{"formula": "orthorhombic KLiMnO3", "sg": "Cmcm", "xc": "PBE+U", "average volume per atom [Å³/atom]": 12.4}
{"formula": "WMoS2Se2", "sg": "P-6m2", "case": "-2.4% biaxial strain in the (0001) plane", "xc": "GFN1-xTB (tight binding)", "remark": "doubtful: it relaxed to a cell whose proportions differ from the given one's by over 8%", "average volume per atom [Å³/atom]": 17.5}
{"formula": "AgNaCl2", "sg": "R-3m", "xc": "PBEsol", "static dielectric constant κ": 8.7}
{"formula": "monoclinic NbO6TaV", "sg": "C2/m", "xc": "SevenNet-0 (machine-learned potential)", "remark": "without LO-TO splitting", "highest-frequency Γ mode without LO–TO splitting [cm-1]": 731}
{"formula": "orthorhombic N2OTi2", "sg": "Cmc2_1", "case": "+0.5% [100] uniaxial strain", "xc": "PBEsol", "remark": "doubtful: the k-points may have missed a band edge, or a crossing of bands", "electron effective mass m* [m₀]": 0.92}
{"formula": "orthorhombic BaO6PbSn2", "sg": "Amm2", "xc": "vdW-DF", "formation energy per atom [eV/atom]": -1.86}
{"formula": "monoclinic NbO2", "sg": "C2/m", "xc": "PBE", "avg. 1NN shell distance (Nb site) [Å]": 2.057}
{"formula": "BaS2", "sg": "C2/c", "case": "+4.5% shear strain between [100] and [010]", "xc": "PBE", "softest optical mode frequency at q = 0 (negative if unstable) [cm-1]": 64.66}
{"formula": "hexagonal HfN6Zr5", "sg": "P-6m2", "xc": "PET-OMat-S (machine-learned potential)", "formation energy per atom [eV/atom]": -1.77}
{"formula": "orthorhombic Sc2Se3", "sg": "Pnma", "case": "ε_biax = +2% in the (100) plane", "xc": "r²SCAN", "harmonic mean of the directional hole effective masses [m₀]": 0.477, "energy difference ΔE with respect to the unstrained lattice [meV/atom]": 6.427, "mean in-plane stress (negative in compression) [GPa]": 2.424}
{"formula": "Li6SiWS8", "sg": "P-42m", "xc": "PBEsol", "average DOS within approximately ±0.4 eV of the Fermi level [states/eV per atom]": 0.427}
{"formula": "rhombohedral BiLi2NbO6", "sg": "R3", "xc": "PBE", "electron effective mass m* [m₀]": 0.78}